ωB97M-V/C-PCM//B3LYP-D4 run on HF2⁻-mediated Si–O bond scission in aqueous Si(OH)3-OTi(OH)3 (a molecular model of titanium silicate), 3 added explicit waters, c(etchant) = 1 mol/L, along the associative path (remark: this method missed its lab check; the metal has fewer neighbors than in many solids, so may react far more easily than its film; the metal may hold too few waters; forms with a further bridge, which can be much lower, were left out) finished: largest free energy barrier at 25 °C measured from the reactants or any preceding minimum = 35.3 kJ/mol, log10 k (Eyring, per bond, k in s⁻¹, 25 °C, 1 M etchant) = 6.6
DFT-PBEsol run on Cl substitution for Si at the Σ11 (113)[1-10] symmetric tilt GB in fluorite CoSi2, one impurity atom per 0.94 nm² (remark: not checked against measurements) finished: energy change on moving the solute from a substitutional site in bulk CoSi2 to the most stable segregation site = -0.81 eV
DFT (r2SCAN) run on diamond cubic Si (#227), As_Si–Zn_Si pair, spin-polarized, total moment 1 μB at charge state 0 and 0 μB at charge state -1 (remark: less sure for a partly filled level; depends on the cell's size; such values missed their lab check) finished: free-to-bound emission linewidth at 0 K (electron capture in charge state 0) = 0.08 eV, 0 K emission peak width (FWHM) for capture of a VBM hole by the -1 charge state = 0.06 eV
hybrid DFT (HSE06) run on regular germanium-germanium bond near the interface of GeO2 with (001) germanium (structural model 2), 0.3 Å into the Ge from interface 1, at a site bonded to 3 Ge + 1 O (remark: one site in one model) finished: total spin magnetic moment (q = 0) = 0.00 Bohr magnetons, shortest distance across the site, Ge-Ge (charge state 0) = 2.44 Å
harmonic transition-state theory on optB88-vdW//rev-vdW-DF2 run on BHOC(CF3)(CHC(CF3)(O))(ads) → BOC(CF3)(CHC(CF3)(O))(ads) + H(ads) on Ir(100) (remark: the same calculation in rev-vdW-DF2 missed its lab check on barriers; the saddle is mainly another motion than the bond's breaking) finished: base-10 logarithm of the forward reaction rate constant in s⁻¹ at 200 °C = 11.0, base-10 logarithm of the forward reaction rate constant in s⁻¹ at 300 °C = 11.3, base-10 logarithm of the forward reaction rate constant in s⁻¹ at 400 °C = 11.5, log₁₀(k_−1/s⁻¹), reverse step, per site with θ = 1 for each reacting adsorbate, T = 300 °C = 4.9
DFT (r2SCAN) run on amorphous In-Ga-Zn oxide (In:Ga:Zn = 4:1:1), In atom (bonded to 6 O; 3.77 Å from the defect) at an O vacancy with one H 3.6 Å away (charge -1; as H on metal; the missing O was bonded to 2 In, 1 Ga and 1 Zn; the metals nearest to the vacant site are Zn at 1.8 Å, In at 1.8 Å, Zn at 2.5 Å, In at 2.7 Å and In at 3.5 Å) (remark: such values missed their lab check, which had only other elements; a learned potential made the glass; it may ionize in a larger cell; metals trap two of the electrons, and in HSE06 such forms are almost never as stable as charge +1) finished: ¹¹⁵In quadrupolar coupling constant C_Q = -167 MHz, quadrupole asymmetry parameter η = 0.56
HSE06 on r2SCAN+rVV10 geometries run on ZnO in the NaCl (B1) structure with 4.17% yttrium on the metal sites and compensating metal vacancies on 2.08% of them, fully relaxed Zn45Y2O48 supercell, one special quasi-random structure (remark: this method missed its lab check) finished: theoretical energy gap (counting any defect levels) = 2.8 eV
r2SCAN-D4//ωB97X-D3(BJ) run on intermediate species in the vapor-phase ligand exchange of Sn(C2H5)Cl with Zn(C2H5)2 producing Sn(C2H5)2 and Zn(C2H5)Cl, singlet, containing both reactant and product bonds, off the reaction pathway (remark: not checked against measurements) finished: enthalpy minus the summed enthalpies of the isolated reactants, all at 298 K = -67.3 kJ/mol
DFT (LDA) run on polar Pca2₁ ZrO2 with cation-site La and anion-site Cl fractions of 6.25% and 3.12% respectively, cell relaxed to zero stress, single Zr30La2O62Cl2 SQS, all units switched together via the tetragonal structure (remark: the same calculation in r2SCAN+rVV10 missed its lab check; real films switch at far lower fields) finished: homogeneous-switching coercive field from the path's steepest slope, forward = 12.1 MV/cm, theoretical intrinsic coercivity from the steepest slope of the polarization-reversal path, backward = 10.3 MV/cm
rev-vdW-DF2//r2SCAN+rVV10 run on GeO2(110) (rutile, P4_2/mnm, clean surface), etch step *GeCl2 + HCl(g) → *GeCl2-Cl + H (on 1 O) (HCl splitting its H-Cl bond; once the site has reacted with 2 HCl), 1.07 nm² supercell (remark: not checked against measurements; sensitive to the slab's thickness) finished: energy barrier from the adsorbed reactants to the transition state = 1.03 eV, ETS (relative to separated reactants) = 0.56 eV, ΔE‡_overall (maximum of Ej − Ei with state j after state i) = 1.03 eV
HSE06-D3(BJ)//r2SCAN+rVV10 with a ωB97M-V cluster correction run on (2×1)-reconstructed Ge(100) surface with each dimer atom capped by a single F, etch step (*Ge)GeF3 + HF(g) → *GeH + GeF4(g) (HF breaking the last Ge-Ge back bond; once the site has reacted with 2 F2), 1.28 nm² supercell (remark: not checked against measurements; may include the relief of strain in an etched pit; other bonds change too) finished: net energy change from isolated reactants to isolated products = 0.32 eV, ΔE (separated reactants → adsorbed products) = -0.13 eV, energy required to desorb the volatile reaction product = 0.44 eV
hybrid DFT (HSE06) run on ZB InP, O_P–O_P pair, charge +1, spin 1/2, about Cs symmetry, nucleus: P with 4 In at 2.56 to 2.57 Å, 6.65 Å from the atom with the most spin, mean of 2 alike (remark: this charge is never the stable one) finished: Voronoi spin population of the atom = 0.011 electrons, s-orbital spin population in the atom's PAW sphere = 0.001 electrons, atomic p spin population ρp (PAW sphere) = 0.006 electrons
HSE06 band edges on the r2SCAN+rVV10 line-up run on short-circuited TaN(111)/Hf0.5Zr0.5O2(001)/TaN(111) capacitor with a polar Pca2_1 film and Ta-terminated electrodes, 8-cation-plane film, ordered alloy, TaN (rock salt) strained in-plane to the film, abrupt interfaces, single domain, P referenced to cubic fluorite, top interface short of 1/2 O per outermost cation, P pointing away from the top interface (remark: this method missed its lab check; an electrode reconstructed) finished: φBn at the interface where P points from the electrode into the film = 1.70 eV, electron barrier height for polarization directed toward the interface = 2.26 eV, p-type Schottky barrier with polarisation pointing away from the interface = 4.08 eV, p-type SBH (polarization into the interface) = 3.52 eV
r2SCAN molecular dynamics run on (101) face of α-cristobalite SiO2 functionalized with 4.9 Si–H per nm², one impact of a neutral 25 eV Ar atom, incident along the surface normal, aim point 0.1 Å from the topmost Si, trajectory 0.68 Å from H (1.3 Å above the top) and 0.10 Å from a top Si, T = 0 K, depth measured down from the topmost host atom (negative above) (remark: the total energy wasn't well conserved; one trajectory, not a mean) finished: total kinetic energy of the slab atoms after 51.2 fs = 11.93 eV, total kinetic energy of the slab atoms after 78.4 fs = 7.91 eV, total kinetic energy of the slab atoms after 103.8 fs = 8.47 eV, total kinetic energy of the slab atoms after 143.9 fs = 12.99 eV, total kinetic energy of the slab atoms after 345.1 fs = 7.36 eV
PBEsol on r2SCAN geometries run on NbSi2 (P6222), dissolved Pd, rich limits set by the pure elements or spontaneous vacancies, ignoring other compounds (remark: the same calculation in r2SCAN missed its lab check; this route is in doubt) finished: equilibrium Ea for Nb-vacancy-assisted diffusion from the ground-state site, Nb-rich = 10.04 eV, equilibrium activation energy Q for diffusion via Nb vacancies in the Si-rich limit, measured from its lowest-energy site = 6.47 eV
HSE06 on r2SCAN+rVV10 geometries run on layered hexagonal (held flat) GaN with Ca on 8.33% of the cation sites and Sn on 8.33% of the cation sites, stress-free, one quasi-random Ga40Ca4Sn4N48 cell (remark: not checked against measurements) finished: energy difference from the wurtzite phase, E − E_wurtzite = 396.5 meV per formula unit
DFT-PBEsol run on cubic Y2O3 (Ia-3), interstitial Hf, in the lowest form on its migration path (remark: not checked against measurements) finished: relaxation volume for q = +2, EF at the VBM = 13.4 Å3, V_rel (q = +2, EF = CBM) = 21.6 Å3
r2SCAN with semicore states run on In-Ga-O in the amorphous phase (In:Ga at. ratio 1:1), O atom (bonded to 1 In and 2 Ga at 1.90 to 2.30 Å), non-defective cell, melt-quench realization 8 (remark: such values missed their lab check; a learned potential made the glass) finished: nuclear quadrupole coupling constant C_Q of ¹⁷O = 5.19 MHz
rev-vdW-DF2 run on bare NiAl(110), ordered monolayer of the alkyne C20H38 (R-C≡CH → RCC* + ½ H2, R = octadecyl), 3.46 molecules per nm², 2 per cell (remark: this kind of calculation missed its lab check; such changes were mostly too negative) finished: change in work function after coating (Δφ) = -1.51 eV
DD-PBE0 on HSE06 geometries run on w-AlN, Ca_Al–Ga_Al pair, charge 0, spin 1/2, about C1 symmetry, nucleus: Al with 4 N at 1.87 to 1.90 Å, 4.51 Å from the atom with the most spin (remark: rough, as it's sensitive to the k-mesh; the isotropic part lacks core polarization) finished: isotropic hyperfine parameter a for ²⁷Al = 3.30 MHz, ²⁷Al dipolar hyperfine coupling b (A∥ = a_iso + 2b) = 1.64 MHz
rev-vdW-DF2 run on β-Si3N4(0001) with 6.0 NH2/nm² and 6.0 NH/nm², band of the antisymmetric C-H stretch of CH3 bonded to N (one mode per cell) at the reacting site after the step N-Hf(NH2)(NEtMe)2* + NH3 → N-Hf(NH2)2(NEtMe)* + HNEtMe (earlier: Hf(NEtMe)4 binds at N-H and loses NEtMe as HNEtMe, then NH3 replaces the grafted group's NEtMe with NH2, releasing HNEtMe), 1.5 nm² supercell (remark: the product may have lower forms) finished: average length of the stretching bonds = 1.102 angstrom
DFT (r2SCAN) run on a-InGaZnO (In:Ga:Zn = 3:1:1), O atom (bonded to 2 In and 2 Zn; 2.98 Å from the defect) at an O vacancy (charge +2; the missing O was bonded to 2 In and 2 Zn; nearest metals Zn at 2.2 Å, In at 2.5 Å, Zn at 2.6 Å, In at 2.7 Å and Zn at 3.6 Å) (remark: not checked against measurements; a learned potential made the glass; without the cell's charged background, about 0.2 eV higher per unit of positive charge; with the core hole its sign may differ) finished: initial-state O 1s core-level shift (CLS) from the mean O binding energy in the defect-free film = 0.61 eV, initial-state O 1s core-level binding energy shift relative to the same atom in the defect-free structure = 0.16 eV
HSE06 ΔSCF on r2SCAN+rVV10 geometries run on hydroxyl-covered m-HfO2(-111) with terminal OH at 2.3/nm², bridging OH at 2.3/nm² and H2O at 2.3/nm², N atom (in C6H19HfN3; bonded to 2 C and Hf) of reacted Hf(NMe2)4 (split into C6H19HfN3 (with H from the slab, on Hf and O) and C2H7N (with H from the slab, with no bond to the surface)), areal coverage of 0.76 per square nanometer (remark: its lab check passed, but had no case like this; other products may be lower) finished: N 1s BE (vs. E_vac of the adsorbate-free surface, one-point calibration to experiment) = 402.46 eV
DFT (r2SCAN) run on Ga-Zn-O in the amorphous phase (Ga:Zn at. ratio 1:1), 15 O atoms (those within 4 Å of the defect) at an O vacancy holding one H (charge -1; as H on metal; the missing O was bonded to 1 Ga and 3 Zn; nearest metals Zn at 1.7 Å, Ga at 1.7 Å, Zn at 1.8 Å, Zn at 2.1 Å and Zn at 3.7 Å) (remark: not checked against measurements; a learned potential made the glass; it may ionize in a larger cell; metals trap two of the electrons; without the cell's charged background, about 0.2 eV higher per unit of positive charge) finished: average initial-state O 1s core-level binding energy shift relative to the same atoms in the defect-free structure = -0.16 eV
DFT (r2SCAN) run on In-Zn-O in the amorphous phase (In:Zn at. ratio 2:1), O atom (bonded to 4 In; 3.04 Å from the defect) at an O vacancy (charge +2; the missing O was bonded to 3 In; nearest metals In at 2.0 Å, In at 2.0 Å, In at 2.2 Å, In at 3.4 Å and In at 3.4 Å) (remark: such values missed their lab check; a learned potential made the glass) finished: nuclear quadrupole coupling constant C_Q of ¹⁷O = -2.51 MHz, quadrupole asymmetry parameter η = 0.25
DFT-PBEsol run on polar orthorhombic HfO2 (space group 29) with cation-site Ca at 6.25% and compensating O vacancies on 3.12% of the O sublattice, biaxially strained (-2%) (111) film, single Hf30Ca2O62 SQS, coherent polarization reversal, O-crossing path through Pbcm (cation planes traversed) (remark: not checked against measurements) finished: barrier height for polarization switching = 140.6 meV per formula unit, ΔE(reversed − initial), same dopant site occupancy = 1.3 meV per formula unit, Ps = ΔP/2 along the c axis = 63.7 μC cm⁻²
optB88-vdW//rev-vdW-DF2 run on *CCCHO → *CCCO + *H over Rh(100) (remark: the same calculation in rev-vdW-DF2 missed its lab check) finished: activation energy from the adsorbed reactant = 0.98 eV
r2SCAN with semicore states run on a-InGaZnO (In:Ga:Zn = 5:1:6), O atom (bonded to 1 In and 3 Zn at 1.99 to 2.17 Å), non-defective cell, melt-quench realization 6 (remark: such values missed their lab check; a learned potential made the glass) finished: nuclear quadrupole coupling constant C_Q of ¹⁷O = -5.10 MHz
HSE06 on r2SCAN geometries run on amorphous In-Ga-Zn oxide (In:Ga:Zn = 1:1:2), Ga atom (neighbours O at 1.83, 1.84 and 1.84 Å; H at 1.63 Å; nearest metal Zn at 3.10 Å; 1.63 Å from the defect) at an O vacancy holding one H (charge +1; as H on metal; the missing O was bonded to 2 Ga and 1 Zn; nearest metals Ga at 1.8 Å, Zn at 2.2 Å, Ga at 2.9 Å, Zn at 3.1 Å and Zn at 3.2 Å) (remark: such values missed their lab check; a learned potential made the glass; includes a lasting rearrangement of the glass) finished: NQCC C_Q for Ga-71 = 6.5 MHz, quadrupole asymmetry parameter η = 0.21
DFT (r2SCAN) run on interstitial O near the interface of SiO2 on the polar faces of 4H-SiC (model 3), 4.6 Å into the 4H-SiC from interface 1, the Si face, (0001), of 4H-SiC against SiO2, bonded to 1 C + 1 Si at charge 0, bonded to 3 Si at charge -2 (remark: one site in one model; shallow levels aren't counted) finished: equilibrium defect charge at EF − EV = 0, referenced to the 4H-SiC valence band = 0.00 e, defect charge state with the Fermi level at the conduction band edge of 4H-SiC = -2 e
DFT (r2SCAN) run on 4H-SiC, O_C–Ti_Si pair, lowest-energy configuration for each charge state (remark: not checked against measurements) finished: relaxation volume for q = +2, EF at the VBM = 2.9 Å3, V_rel (q = +2, EF = CBM) = 3.6 Å3, ∂E^f/∂ε_biax, (001) plane, tensile ε > 0, q = +2, EF = VBM = -200 meV/%, strain derivative of the defect formation energy for uniaxial stress along [100] (tensile strain positive), charge state +2, EF at the VBM, minimum over defect orientations = -101 meV/%, maximum strain derivative of the defect formation energy over orientations, uniaxial tension along [100], charge state +2, Fermi level at the VBM = -39 meV/%
r2SCAN on r2SCAN+rVV10 geometries run on clean cubic TaN(100) in a distorted geometry, surface Ta atom (bonded to 5 N, and to Cl of the adsorbate; 0.5 Å below the adsorbate-free surface's top heavy atom; one of 3 alike) beside reacted PCl3 (split into P (on N and Ta) and 3 × Cl (on Ta)), areal coverage of 0.65 per square nanometer (remark: the thin slab distorts; the surface is metastable, as it has a lower form; other products may be lower) finished: initial-state Bader charge of Ta (no core hole) = 2.04 e, final-state partial charge on Ta from Bader analysis, including the charge of the core hole = 1.53 e, max–min spread in initial-state Ta 4f7/2 chemical shifts among like atoms = 0.09 eV